At the DFT (PBEsol) level, Ir2NiSi6 [I4/mmm] shows a density of states within about 0.2 eV of the Fermi level of 0.267 states/eV per atom, a shear modulus (Hill average) of 39.69 GPa, a Young's modulus (Hill average) of 111.1 GPa, an elastic constant C11 of 236.9 GPa, an elastic constant C12 of 135.7 GPa and an elastic constant C13 of 173.6 GPa.
At the DFT (PBEsol) level, Sn3Ge2SiN8 [Pm] (+1.5% uniaxial strain along [100]) (remark: doubtful) shows a hole mass (harmonic mean over directions) of 1.647 m_e.